Computed values

maldonite (Au2Bi), electrons / r2SCAN + spin-orbit coupling (remark: The undoped crystal's own electrons and holes change the coefficient by 10 μV/K or more up to 10²¹ per cm³ at 300 K, up to 10²¹ at 600 K and up to 10²¹ at 900 K, and the second set's often at heavier doping and lower temperature too. Those values hang on the overlap, and on giving electrons and holes the same relaxation time. r2SCAN can close a real gap) / peak thermoelectric power factor per relaxation time at 300 K: 0.059 ×10¹⁰ W/(m K² s) / peak thermoelectric power factor per relaxation time at 600 K: 0.45 ×10¹⁰ W/(m K² s) / peak thermoelectric power factor per relaxation time at 900 K: 1.8 ×10¹⁰ W/(m K² s)
barium nitridoborate (Ba3B2N4) (#19), holes / r2SCAN + spin-orbit coupling (remark: The holes are so heavy that they may hop rather than move in bands, which the calculation assumes) / peak thermoelectric power factor per relaxation time at 300 K: 9.2 ×10¹⁰ W/(m K² s) / peak thermoelectric power factor per relaxation time at 600 K: 10 ×10¹⁰ W/(m K² s) / peak thermoelectric power factor per relaxation time at 900 K: 9.9 ×10¹⁰ W/(m K² s)
CdGe2MgP4 (#82), holes / HSE06 + spin-orbit coupling / maximum power factor divided by relaxation time at 300 K with a Seebeck coefficient magnitude of at least 100 μV/K: 12 ×10¹⁰ W/(m K² s)
indium(III) bromide (InBr3) (#12), electrons / r2SCAN + spin-orbit coupling / peak thermoelectric power factor per relaxation time at 300 K: 10 ×10¹⁰ W/(m K² s) / peak thermoelectric power factor per relaxation time at 600 K: 24 ×10¹⁰ W/(m K² s) / peak thermoelectric power factor per relaxation time at 900 K: 32 ×10¹⁰ W/(m K² s)
Ag2Al2Se3Te (#5), electrons / r2SCAN + spin-orbit coupling / peak thermoelectric power factor per relaxation time at 300 K: 1.6 ×10¹⁰ W/(m K² s) / peak thermoelectric power factor per relaxation time at 600 K: 4.4 ×10¹⁰ W/(m K² s) / peak thermoelectric power factor per relaxation time at 900 K: 7.8 ×10¹⁰ W/(m K² s)
MgSiSr (#62), electrons / HSE06 + spin-orbit coupling / peak thermoelectric power factor per relaxation time at 300 K: 11 ×10¹⁰ W/(m K² s) / peak thermoelectric power factor per relaxation time at 600 K: 37 ×10¹⁰ W/(m K² s) / peak thermoelectric power factor per relaxation time at 900 K: 65 ×10¹⁰ W/(m K² s)
CdCu2GeSSe3 (#8), electrons / r2SCAN + spin-orbit coupling (remark: The undoped crystal's own electrons and holes change the coefficient by 10 μV/K or more up to 10¹⁸ per cm³ at 600 K and up to 10¹⁹ at 900 K, and the second set's often at heavier doping and lower temperature too. Those values hang on the gap, and on giving electrons and holes the same relaxation time. r2SCAN usually makes a gap too narrow. HSE06 gives these bands a gap of 0.97 eV) / peak thermoelectric power factor per relaxation time at 300 K: 2.4 ×10¹⁰ W/(m K² s) / peak thermoelectric power factor per relaxation time at 600 K: 8.7 ×10¹⁰ W/(m K² s) / peak thermoelectric power factor per relaxation time at 900 K: 17 ×10¹⁰ W/(m K² s)
AgCuAl2Te4 (I-42m), electrons / r2SCAN + spin-orbit coupling (remark: The undoped crystal's own electrons and holes change the coefficient by 10 μV/K or more up to 10¹⁸ per cm³ at 900 K, and the second set's often at heavier doping and lower temperature too. Those values hang on the gap, and on giving electrons and holes the same relaxation time. r2SCAN usually makes a gap too narrow. HSE06 gives these bands a gap of 1.30 eV) / peak thermoelectric power factor per relaxation time at 300 K: 8.8 ×10¹⁰ W/(m K² s) / peak thermoelectric power factor per relaxation time at 600 K: 30 ×10¹⁰ W/(m K² s) / peak thermoelectric power factor per relaxation time at 900 K: 56 ×10¹⁰ W/(m K² s)
SSeSi (#46), holes / HSE06 + spin-orbit coupling / peak thermoelectric power factor per relaxation time at 300 K: 12 ×10¹⁰ W/(m K² s) / peak thermoelectric power factor per relaxation time at 600 K: 22 ×10¹⁰ W/(m K² s) / peak thermoelectric power factor per relaxation time at 900 K: 29 ×10¹⁰ W/(m K² s)
rhombohedral bismuth telluride (#166), electrons / r2SCAN + spin-orbit coupling (remark: The undoped crystal's own electrons and holes change the coefficient by 10 μV/K or more up to 10¹⁹ per cm³ at 300 K, up to 10¹⁹ at 600 K and up to 10²⁰ at 900 K, and the second set's often at heavier doping and lower temperature too. Those values, of which some even have their sign reversed, hang on the gap, and on giving electrons and holes the same relaxation time. r2SCAN usually makes a gap too narrow. HSE06 gives these bands a gap of 0.10 eV) / peak thermoelectric power factor per relaxation time at 300 K: 6.5 ×10¹⁰ W/(m K² s) / peak thermoelectric power factor per relaxation time at 600 K: 16 ×10¹⁰ W/(m K² s) / peak thermoelectric power factor per relaxation time at 900 K: 37 ×10¹⁰ W/(m K² s)
C8H5N4NaO4 (P-1), electrons / r2SCAN + spin-orbit coupling (remark: The electrons are so heavy that they may hop rather than move in bands, which the calculation assumes) / peak thermoelectric power factor per relaxation time at 300 K: 4.3 ×10¹⁰ W/(m K² s) / peak thermoelectric power factor per relaxation time at 600 K: 5.2 ×10¹⁰ W/(m K² s) / peak thermoelectric power factor per relaxation time at 900 K: 4.7 ×10¹⁰ W/(m K² s)
Mg2N8Si5 (#9), electrons / HSE06 + spin-orbit coupling / peak thermoelectric power factor per relaxation time at 300 K: 2.7 ×10¹⁰ W/(m K² s) / peak thermoelectric power factor per relaxation time at 600 K: 7.3 ×10¹⁰ W/(m K² s) / peak thermoelectric power factor per relaxation time at 900 K: 13 ×10¹⁰ W/(m K² s)
rutile-type calcium chloride, holes / HSE06 + spin-orbit coupling / peak thermoelectric power factor per relaxation time at 300 K: 5.5 ×10¹⁰ W/(m K² s) / peak thermoelectric power factor per relaxation time at 600 K: 18 ×10¹⁰ W/(m K² s) / peak thermoelectric power factor per relaxation time at 900 K: 31 ×10¹⁰ W/(m K² s)
BaN2Ti (#129), holes / HSE06 + spin-orbit coupling / peak thermoelectric power factor per relaxation time at 300 K: 30 ×10¹⁰ W/(m K² s) / peak thermoelectric power factor per relaxation time at 600 K: 61 ×10¹⁰ W/(m K² s) / peak thermoelectric power factor per relaxation time at 900 K: 95 ×10¹⁰ W/(m K² s)
lead antimonate (Pb2Sb2O7) (#46), electrons / HSE06 + spin-orbit coupling / peak thermoelectric power factor per relaxation time at 300 K: 6.6 ×10¹⁰ W/(m K² s) / peak thermoelectric power factor per relaxation time at 600 K: 18 ×10¹⁰ W/(m K² s) / peak thermoelectric power factor per relaxation time at 900 K: 28 ×10¹⁰ W/(m K² s)
BaSn (#63), holes / HSE06 + spin-orbit coupling / peak thermoelectric power factor per relaxation time at 300 K: 0.63 ×10¹⁰ W/(m K² s) / peak thermoelectric power factor per relaxation time at 600 K: 0.95 ×10¹⁰ W/(m K² s) / peak thermoelectric power factor per relaxation time at 900 K: 0.82 ×10¹⁰ W/(m K² s)